Calculated properties

| Compound | Case | Method | Remark | Result |
|---|---|---|---|---|
| Cl-terminated Si(001)-(2×1) under −3.0% in-plane strain | reaction SiCl2(g) + Cl* → SiCl3* (insertion in a surface bond) at a surface Si atom, surface cell area 2.22 nm² | RPBE//r²SCAN+rVV10 | not checked against measurements | barrier height referenced to the adsorbed state 0.98 eV; transition state energy with respect to the isolated reactants 1.12 eV; energy barrier of the reverse step 1.13 eV; energetic span δE, max(Ej − Ei) with state j after state i 1.12 eV |
| amorphous SiO2 carrying 2.1 O-bound trimethylsilyl groups and 2.1 OH on each square nanometer | etch step (*O)3Si(OH) + H2O(g) → (*O)2Si(OH)2 + *OH (H2O breaking the Si-O back bond), at the silicon atom originally bound to oxygen at 1.60, 1.61, 1.62 and 1.65 Å, with the 1.65 Å bond being cleaved, 1.45 nm² slab model | HSE06-D3(BJ)//r²SCAN+rVV10 with a ωB97M-V cluster correction | r2SCAN+rVV10 missed its lab check on barriers; a higher saddle may lie on the way; one patch of a glass that a learned potential made; one site of one small amorphous model | E_act (adsorbed reactants → TS) 1.54 eV; barrier height relative to the separated reactants 1.07 eV; Ea (reverse) 1.12 eV |